First-principles data

According to rev-vdW-DF2, a sheet of GeBi2SeTe3 (two layers, parallel, Te over Bi) has a cell length a of 4.257 Å, a nearest-neighbor distance averaged over all atoms of 2.998 Å, a separation of the outermost nuclei along the surface normal of 25.25 Å and a vertical separation of the two layer centers of 14.22 Å. At the PBE+D3(BJ) level, CaH2 (calcium hydride) (Fm-3m, no. 225) shows a bulk modulus K of 47 GPa. At the HSE03 level, an atomically thin sheet of Sc2SeTe2 (remark: doubtful) shows an ionisation energy of 5.64 eV. According to LDA, Ti2CuRuNi2Al2 (P4mm, no. 99) (2/2 superlattice) has a net spin moment of 0.00 μB per atom. According to PBE, Au2Cu2In3Sn (Pmm2, no. 25) has a DOS within ~0.4 eV of EF of 0.338 states/eV per atom. At the PBEsol level, NaLiBi2Te4 (I-4m2) (1 + 1 superlattice) (remark: doubtful) shows a hole effective mass (harmonic mean over directions) of 0.540 m0. According to MACE-MPA-0 (machine-learned potential), Ga2Al2SiCO2 (P3m1, no. 156) (2/2 superlattice) (remark: doubtful: it relaxed to a cell whose proportions differ from the given one's by over 8%) has a formation energy from the elements of -0.69 eV atom⁻¹. According to PBE, ordered AlAs0.5P0.5 (P3m1, no. 156) (2/2 superlattice) has a me* of 0.37 m0. According to PBEsol, MgCdSi2As2P2 (P-4) (2 + 2 superlattice) has a formation energy from the elements of -0.25 eV atom⁻¹. At the PBEsol level, HfGeSi4C6 (P3m1, no. 156) (2/2 superlattice) shows a formation energy from the elements of -0.05 eV atom⁻¹. At the PBEsol level, LaYAl2O6 (R-3) (2 + 2 superlattice) shows a D_calc of 6.012 g/cc, a nearest-neighbor distance averaged over all atoms of 1.984 Å, a cell length a of 5.309 Å, a lattice parameter c of 25.65 Å, an average distance from La to its 12 nearest neighbors of 2.670 Å and an average distance from Y to its 12 nearest neighbors of 2.635 Å. At the r²SCAN level, HCdOCl (P63mc, no. 186) shows a me* of 0.33 m0. At the rev-vdW-DF2 level, ordered W0.5Mo0.5SeS (P-6m2, no. 187) (2/2 superlattice) shows a formation energy from the elements of -0.80 eV atom⁻¹. At the SCAN level, PtPdSiGe (Pc, no. 7) (2/2 superlattice) (remark: doubtful: it includes the strain energy of another functional's geometry) shows a formation energy from the elements of -0.62 eV atom⁻¹. According to PBE, MnFeCoNi (Pmmm, no. 47) (2/2 superlattice) has a D_calc of 8.172 g/cc, a nearest-neighbor distance averaged over all atoms of 2.443 Å, a cell length a of 2.901 Å, a unit cell dimension b of 4.033 Å, a lattice parameter c of 15.87 Å and an average distance from Co to its 8 nearest neighbors of 2.473 Å. At the MEAM (force field) level, FeCo2Ni (P3m1) shows a G_VRH of 80.85 GPa, an E_VRH of 213.6 GPa, an elastic constant C11 of 314.3 GPa, an elastic constant C12 of 150.1 GPa, an elastic constant C13 of 130.2 GPa and an elastic constant C33 of 341.7 GPa. At the HSE06@PBE level, ordered Cs0.5K0.5AlF4 (P-4m2, no. 115) (1/1 superlattice) shows a calculated bandgap energy of 8.92 eV. According to r²SCAN, an atomically thin sheet of WSeTe (two monolayers stacked with a 180° twist, tellurium above tungsten) (remark: doubtful) has an ionisation energy of 5.48 eV. At the PBE0@PBE level, Ca4P2O (I4/mmm, no. 139) shows a calculated bandgap energy of 2.85 eV. According to RPBE, TaAg (P4/nmm, no. 129) has a calculated bandgap energy of 0.00 eV. According to rVV10, ordered Hf0.5Zr0.5VSiGe (Pmm2, no. 25) (2/2 superlattice) has a DOS within ~0.4 eV of EF of 0.794 states/eV per atom. At the vdW-DF2 level, an atomically thin sheet of YCl (yttrium monochloride) (parallel-stacked bilayer, Cl on top of Cl) shows an E_vac − EF of 4.99 eV. According to rev-vdW-DF2, an atomically thin sheet of WTe2 (tungsten ditelluride) (bilayer, 0° twist, Te at the hollow site) (remark: doubtful) has an E_vac − E_CBM of 3.84 eV. At the r2SCAN+rVV10 level, an atomically thin sheet of InSe (indium monoselenide) shows a formation energy from the elements of -0.60 eV atom⁻¹. According to PBE, HfTiCN (Pm, no. 6) (2/2 superlattice) has a mean atomic volume of 11.1 Å^3/atom. At the LDA level, a sheet of PtSSe (remark: doubtful: it includes the strain energy of another functional's geometry) shows a formation energy from the elements of -0.37 eV atom⁻¹. According to SevenNet-0 (machine-learned potential), ZrScRu6C2 (P4/mmm, no. 123) (2/2 superlattice) has a formation energy from the elements of -0.34 eV atom⁻¹. At the PBEsol+D3(BJ) level, an atomically thin sheet of ordered AlTe0.5Se0.5 (parallel-stacked bilayer, Se on top of Te) (remark: doubtful) shows an ionisation energy of 5.09 eV. At the PBE level, Pd2SiGe (P21/c) (2 + 2 superlattice) shows an average distance from Ge to its 8 nearest neighbors of 2.697 Å and an average distance from Si to its 8 nearest neighbors of 2.602 Å. At the PET-OMat-S (machine-learned potential) level, Zr6AlSn (Pm-3) shows a mean atomic volume of 21.8 Å^3/atom. At the PBE level, MnRuO3 (R3c, no. 161) shows a formation energy from the elements of -1.19 eV atom⁻¹. At the PBE level, VWSi2C4 (P3m1, no. 156) (1/1 superlattice) shows a DOS within ~0.4 eV of EF of 0.471 states/eV per atom.